Task: estimate the r²SCAN on HSE06 geometries result for a defect pair of C substituting for O and H in an interstitial position in monoclinic HfO₂ (charge 0, spin 1/2, on the O site with 3 Hf at a mean 2.08 Å, about C1 symmetry, nucleus: O with 4 Hf at 2.15 to 2.26 Å, 2.86 Å from the atom with the most spin) (remark: this charge is never the stable one).
Answer: nuclear quadrupole coupling constant of ¹⁷O -0.66 MHz and ∫(ρ↑ − ρ↓) dV over the atom's Voronoi cell 0.034 electrons

Q: What does r²SCAN on HSE06 geometries give for a defect pair of a vacancy on the O sublattice and a vacancy on the O sublattice in sapphire (Al₂O₃) (charge +1, spin 1/2, about Ci symmetry, nucleus: O with 4 Al at 1.86 to 1.99 Å, 1.94 Å from the atom with the most spin, mean of 2 alike)?
A: The nuclear quadrupole coupling constant of ¹⁷O is 1.78 MHz and the ∫(ρ↑ − ρ↓) dV over the atom's Voronoi cell is 0.026 electrons.

Task: estimate the r²SCAN on HSE06 geometries result for a defect pair of Mg substituting for Si and N substituting for O in alpha-quartz O₂Si (charge +2, spin 1/2, about C1 symmetry, nucleus: O with 2 Si at 1.60 to 1.63 Å, 3.7 Å from the atom with the most spin).
Answer: nuclear quadrupole coupling constant of ¹⁷O -5.31 MHz and ∫(ρ↑ − ρ↓) dV over the atom's Voronoi cell 0.001 electrons